Crystal; System; Theory; Remark; log10 k_des (s⁻¹) at 200 °C; log10 k_des (s⁻¹) at 300 °C; log10 k_des (s⁻¹) at 400 °C
Ni(iPr-amd)2 adsorbed on Si-terminated NiSi2(111); iPr-amd: N,N'-diisopropylacetamidinate; detailed balance with unit sticking on optB88-vdW//rev-vdW-DF2; the same calculation in rev-vdW-DF2 missed its lab check on binding energies; -13.7; -7.6; -3.3
SiFI3 adsorbed on Si-terminated TaSi2(10-12); -; detailed balance with unit sticking on optB88-vdW//rev-vdW-DF2; the same calculation in rev-vdW-DF2 missed its lab check on binding energies; 9.8; 11.0; 11.8
SiHBr₃ on Si-terminated tetragonal WSi₂(112); -; detailed balance with unit sticking on r2SCAN+rVV10//rev-vdW-DF2; the same calculation in rev-vdW-DF2 missed its lab check on binding energies; 11.8; 12.6; 13.1
C2H4 adsorbed on Si-terminated CoSi2(111); -; detailed balance with unit sticking on optB88-vdW//rev-vdW-DF2; the same calculation in rev-vdW-DF2 missed its lab check on binding energies; 10.8; 11.9; 12.6
CH₃CH₂CH₂CH₃* on Co(0001); -; detailed balance with unit sticking on optB88-vdW//rev-vdW-DF2; the same calculation in rev-vdW-DF2 missed its lab check on binding energies; 10.0; 10.9; 11.5
CH₃CHCHN(CH₃)CH₃/NiSi(111) with mixed Ni/Si termination; -; detailed balance with unit sticking on optB88-vdW//rev-vdW-DF2; the same calculation in rev-vdW-DF2 missed its lab check on binding energies; -1.0; 2.6; 5.2
IrF₃ adsorbed on Si-terminated IrSi(011) (axes b < a < c); -; detailed balance with unit sticking on optB88-vdW//rev-vdW-DF2; "the same calculation in rev-vdW-DF2 missed its lab check on binding energies; some starts fell apart, so it may be short-lived"; -34.6; -25.4; -19.0
CH₃NH₂* on Mo(110); -; detailed balance with unit sticking on r2SCAN+rVV10//rev-vdW-DF2; the same calculation in rev-vdW-DF2 missed its lab check on binding energies; 2.4; 4.8; 6.4
HCOOH* on Ir(111); -; detailed balance with unit sticking on optB88-vdW//rev-vdW-DF2; the same calculation in rev-vdW-DF2 missed its lab check on binding energies; 9.0; 10.3; 11.2
Si-terminated HfSi(210) (lattice constants b < c < a) with adsorbed HI; -; detailed balance with unit sticking on optB88-vdW//rev-vdW-DF2; the same calculation in rev-vdW-DF2 missed its lab check on binding energies; 7.3; 8.6; 9.5
CO adsorbed on the (100) facet of RuAl with Al as the terminating layer; -; detailed balance with unit sticking on optB88-vdW//rev-vdW-DF2; the same calculation in rev-vdW-DF2 missed its lab check on binding energies; 6.6; 8.0; 9.0
H₂O/IrAl(110) with mixed Al/Ir termination; -; detailed balance with unit sticking on r2SCAN+rVV10//rev-vdW-DF2; the same calculation in rev-vdW-DF2 missed its lab check on binding energies; 8.7; 9.7; 10.5
chd ligand (1,3-cyclohexadiene) bound to the Ru(101̄1) surface; chd: 1,3-cyclohexadiene; detailed balance with unit sticking on RPBE//rev-vdW-DF2; "the same calculation in rev-vdW-DF2 missed its lab check on binding energies; some starts fell apart, so it may be short-lived"; 8.7; 10.4; 11.6
CH₂NH* on Pt(111); -; detailed balance with unit sticking on optB88-vdW//rev-vdW-DF2; the same calculation in rev-vdW-DF2 missed its lab check on binding energies; 3.5; 6.0; 7.8
Co(iPr-dad)2 adsorbed on Al/Co-terminated CoAl(110); iPr-dad: 1,4-diisopropyl-1,4-diazabutadiene; detailed balance with unit sticking on rev-vdW-DF2; this method missed its lab check on binding energies; 0.7; 4.6; 7.3
CH₄ adsorbed on the silicon-terminated (021) face of the C49 polymorph of TiSi₂ (a axis shortest, b axis longest); -; detailed balance with unit sticking on optB88-vdW//rev-vdW-DF2; the same calculation in rev-vdW-DF2 missed its lab check on binding energies; 11.2; 11.3; 11.3
SiH₂F₂ adsorbed on δ-Ni₂Si(100) (b < a < c setting) with Ni termination; -; detailed balance with unit sticking on RPBE//rev-vdW-DF2; the same calculation in rev-vdW-DF2 missed its lab check on binding energies; 4.8; 6.8; 8.2
SiI3CH3 adsorbed on Si-terminated ZrSi2(021) (axes c < a < b); -; detailed balance with unit sticking on optB88-vdW//rev-vdW-DF2; the same calculation in rev-vdW-DF2 missed its lab check on binding energies; 8.6; 10.1; 11.0
HN(CH₃)₂/NiAl(110) with mixed Al/Ni termination; -; detailed balance with unit sticking on rev-vdW-DF2; this method missed its lab check on binding energies; 6.1; 7.9; 9.2
Al(N(CH3)2)F2 adsorbed on Al/Rh-terminated RhAl(110); -; detailed balance with unit sticking on rev-vdW-DF2; this method missed its lab check on binding energies; -6.6; -2.3; 0.7
Ti(N(CH3)2)2Cl2 adsorbed on N/Ti-terminated TiN(100); -; detailed balance with unit sticking on optB88-vdW//rev-vdW-DF2; the same calculation in rev-vdW-DF2 missed its lab check on binding energies; -15.3; -8.7; -4.2
SiH3F adsorbed on Co/Si-terminated CoSi(100); -; detailed balance with unit sticking on optB88-vdW//rev-vdW-DF2; "the same calculation in rev-vdW-DF2 missed its lab check on binding energies; some starts fell apart, so it may be short-lived"; 4.7; 6.6; 7.9
Mo(C₆H₆)₂ on Si-terminated tetragonal MoSi₂(112); -; detailed balance with unit sticking on optB88-vdW//rev-vdW-DF2; the same calculation in rev-vdW-DF2 missed its lab check on binding energies; 5.5; 7.4; 8.7
Si2Cl6 adsorbed on Si-terminated PtSi(011) (axes b < a < c); -; detailed balance with unit sticking on rev-vdW-DF2; this method missed its lab check on binding energies; 12.1; 12.9; 13.4
Ti(C6H6)2 adsorbed on Si-terminated TiSi(210) (axes b < c < a); -; detailed balance with unit sticking on optB88-vdW//rev-vdW-DF2; the same calculation in rev-vdW-DF2 missed its lab check on binding energies; 5.5; 7.4; 8.7
Rh(CH2CHCHCH2)Cp adsorbed on Rh(211); -; detailed balance with unit sticking on r2SCAN+rVV10//rev-vdW-DF2; "the same calculation in rev-vdW-DF2 missed its lab check on binding energies; the slab's lower magnetic state isn't used"; -29.4; -21.2; -15.5
WO2Br adsorbed on W(110); -; detailed balance with unit sticking on optB88-vdW//rev-vdW-DF2; the same calculation in rev-vdW-DF2 missed its lab check on binding energies; -37.0; -27.3; -20.5
CH3NCH2 adsorbed on N-terminated ε-TaN(10-11); -; detailed balance with unit sticking on rev-vdW-DF2; this method missed its lab check on binding energies; -16.0; -10.1; -6.0
cyclo[CH(SiCl3)CHCHCHCH] adsorbed on Si-terminated NbSi2(10-12); -; detailed balance with unit sticking on rev-vdW-DF2; this method missed its lab check on binding energies; 5.0; 7.5; 9.2
CH₃CH₂CH₂N(CH₃)CH₃(ads) on Al-terminated CuAl₂(001), θ phase; -; detailed balance with unit sticking on rev-vdW-DF2; this method missed its lab check on binding energies; 7.5; 9.3; 10.5
Al(CH3)I2 adsorbed on Al-terminated γ-TiAl(110); -; detailed balance with unit sticking on rev-vdW-DF2; "this method missed its lab check on binding energies; some starts fell apart, so it may be short-lived"; -2.1; 1.3; 3.6
SiH3N(C(CH3)(NCH3))(CH3) adsorbed on Ru/Si-terminated CsCl-type RuSi(110); -; detailed balance with unit sticking on optB88-vdW//rev-vdW-DF2; "the same calculation in rev-vdW-DF2 missed its lab check on binding energies; some starts fell apart, so it may be short-lived"; -3.4; 0.6; 3.4